HSEsol predicts that PbHf5 (Cmmm, No. 65) has a density of states within about 0.2 eV of the Fermi level of 0.541 states/eV per atom.
HISS predicts that CuRuMg2 (P4/mmm, No. 123) has a density of states within about 0.2 eV of the Fermi level of 0.299 states/eV per atom and a mean Fermi velocity of 6.216 10⁵ m/s.
BLYP predicts that PtLaBa (P4/nmm, No. 129) (on the lattice of BaCaPt) (remark: doubtful) has a density of states within about 0.2 eV of the Fermi level of 1.253 states/eV per atom.
LDA gives LaSi2 (I41/amd) (on the lattice of YSi2) a density of states within about 0.2 eV of the Fermi level of 0.481 states/eV per atom.
HSE06 gives BaCuTe2 (P4/nmm) (+1% biaxial strain in the (001) plane, other dimensions held) a density of states within about 0.2 eV of the Fermi level of 0.183 states/eV per atom.
r2SCAN gives MoScN2 (Pmm2, No. 25) (on the lattice of VMoN2) a density of states within about 0.2 eV of the Fermi level of 0.594 states/eV per atom and a mean Fermi velocity of 2.545 10⁵ m/s.
LDA gives InAgSb (R3m, No. 160) a density of states within about 0.2 eV of the Fermi level of 0.391 states/eV per atom and a mean Fermi velocity of 10.36 10⁵ m/s.
r2SCAN gives TaW2Al (Fm-3m) a density of states within about 0.2 eV of the Fermi level of 0.922 states/eV per atom and a mean Fermi velocity of 4.288 10⁵ m/s.
AM05 gives Ge3Sn4 (P-3m1) (remark: doubtful: the average over energy may be far from the value at the Fermi level itself, and can even change the other way) a density of states within about 0.2 eV of the Fermi level of 0.494 states/eV per atom.
PBEsol+SOC predicts that FePt6Ni (P4/mmm) has a density of states within about 0.2 eV of the Fermi level of 1.165 states/eV per atom, a largest spin moment on one atom of 3.100 μB and a largest orbital moment on one atom, in size of 0.092 μB.
PBEsol gives Co2GdGe2 (I4/mmm, No. 139) (remark: not the ground state) a density of states within about 0.2 eV of the Fermi level of 0.692 states/eV per atom, a spin polarisation near the Fermi level of 7.74 % and a largest spin moment on one atom of 6.953 μB.
BEEF-vdW gives Pt2Si (P-62m) (+4.5% shear strain between [1-100] and [0001]) a density of states within about 0.2 eV of the Fermi level of 0.221 states/eV per atom, an energy relative to the unstrained cell of 8.170 meV/atom and a shear stress of 3.831 GPa.